First-principles data

CdHg$_2$S$_3$ (space group No. 9) by r2SCAN+rVV10 => m$_e$* 0.06 m₀
CsMnSb (space group No. 129) by r2SCAN+rVV10 => m$_e$* 0.49 m₀
NbO$_2$F (niobium dioxyfluoride) (space group No. 9) by r2SCAN => m$_e$* 0.81 m₀
F$_9$Li$_2$MoTl$_3$ (space group No. 164) by r2SCAN+U => m$_e$* 22.00 m₀
OSY (space group No. 64) by r2SCAN => m$_e$* 0.57 m₀
C$_{16}$H$_{12}$O$_2$ (space group No. 4) by r2SCAN+rVV10 => m$_e$* 15.00 m₀
Ac2HgPuO8 (space group P2/m) by r2SCAN => m$_e$* 24.00 m₀
Na3CoO2 (space group P42/mnm) by r2SCAN => m$_e$* 1.40 m₀